formula & theory & remark & thermochemical threshold energy at 0 K [eV] \\
\hline
gas-phase dissociative ionization e⁻ + InCpMe → InCp⁺ + CH3 + 2 e⁻ & PBE0-D3(BJ)//ωB97X-D3(BJ) & not checked against measurements & 7.96 \\
Cl⁺ fragment ion production via e⁻ + CH$_2$Cl$_2$ → CH$_2$Cl + Cl⁺ + 2e⁻ in the gas phase & PBE0-D3(BJ)//ωB97X-D3(BJ) & - & 16.27 \\
dissociative ionization of gaseous LaCl by electron impact to form La⁺ + Cl + 2 e⁻ & r2SCAN-D4//ωB97X-D3(BJ) & not checked against measurements; a ground state's spin is unsure; an atom's spin-orbit lowering may be too small & 10.64 \\
gas-phase dissociative attachment (e + WCl(NH$_2$) → NH$_2$ + WCl⁻) & B2GP-PLYP-D3(BJ)//ωB97X-D3(BJ) & not checked against measurements; a ground state's spin is unsure & 2.71 \\